Q: What does DD-PBE0 on HSE06 geometries give for a vacancy on the nitrogen sublattice complexed with a substitutional lithium impurity at the gallium site in wurtzite gallium nitride (charge 0, spin 1/2, about Cs symmetry, nucleus: Ga with 4 N at 1.93 to 1.98 Å, 6.21 Å from the atom with the most spin) (remark: this charge is never the stable one)?
A: The CQ(⁶⁹Ga) is 9.31 MHz and the Voronoi spin population of the atom is 0.003 electrons.

Q: What does PBEsol on HSE06 geometries give for Mg on Ga's site next to interstitial Ga in β-Ga2O3 in C2/m (charge +1, spin 1/2, on the Ga site with 6 O at a mean 2.00 Å, about C1 symmetry, nucleus: Ga with 4 O at 1.82 to 2.21 Å and 1 Ga at 2.48 Å, part of the defect and with the most spin) (remark: this charge is never the stable one)?
A: The CQ(⁶⁹Ga) is -24.6 MHz and the Voronoi spin population of the atom is 0.226 electrons.